Computed values

B2GP-PLYP-D3(BJ)//ωB97X-D3(BJ) predicts that the gas-phase dissociation GaH3(NHMe2) → GaH3 + HNMe2 (remark: not checked against measurements) has a D_0 of 1.09 eV.
r2SCAN-D4//ωB97X-D3(BJ) gives the gas-phase dissociation TiS → Ti + S (remark: not checked against measurements; a ground state's spin is unsure) a D_0 of 5.54 eV.
CCSD(T)//ωB97X-D3(BJ) predicts that the W(NH2) + O channel of gas-phase WO(NH2) dissociation (remark: not checked against measurements; a ground state's spin is unsure) has a D_0 of 7.36 eV.
ωB97M-V//ωB97X-D3(BJ) gives the gas-phase dissociation ZnEt(iBu) → Zn(iBu) + C2H5 (remark: not checked against measurements) a D_0 of 2.85 eV.